Computed values

1. rhombohedral Al$_{4}$InSb$_{5}$ (R3m): DFT (LDA) (remark: doubtful) CBM effective mass 0.07 m0
2. tetragonal HfGe$_{5}$N$_{8}$ (I$\bar{4}$), Vac$_{N}$ (q = 0) center (next to 2 Ge and 1 Hf), 28-atom simulation cell, with respect to the elemental phases: MACE-MPA-0 (machine-learned potential) ΔE$_{f}$ 1.20 eV
3. (11$\bar{2}$0)-oriented rhombohedral Zn$_{5}$S$_{2}$Te$_{3}$ surface (R3m), film thickness 4.1 Å: PET-OMat-S+D3(BJ) (machine-learned potential) E$_{surf}$ 0.36 J/m^2
4. PtPdSi2 (P21/m): MACE-MPA-0 (machine-learned potential) G$_{H}$ 65.69 GPa, VRH Young's modulus 173.9 GPa, Voigt-Reuss-Hill Poisson ratio ν$_{VRH}$ 0.323, longitudinal acoustic velocity (polycrystalline average) 5.037 km/s, speed of sound (shear waves, polycrystal) 2.574 km/s, Θ$_{D}$ (elastic) 348.3 K
5. (010)-oriented orthorhombic SnSi$_{2}$Ge$_{3}$ surface (Imm2), hydrogen-terminated film, 12.0 Å thick: HSE06@PBE conduction band minimum below the vacuum level 3.27 eV
6. RbBa2PCl2 (P-6m2), (11-20) surface, 4.5 Å film: PBE0@PBE ionization energy 3.82 eV
7. cubic Ru$_{2}$Zr$_{4}$N (Fd$\bar{3}$m), Vac$_{Zr}$ (q = 0) center (6-fold site), 28-atom simulation cell, with respect to the elemental phases: LAK (remark: doubtful: it includes the strain energy of another functional's geometry) ΔE$_{f}$ 2.37 eV
8. TiAl2 (Cmmm), (010) surface, 12.2 Å film: LDA (VWN) (remark: doubtful: it includes the strain energy of another functional's geometry) E$_{surf}$ 1.82 J/m^2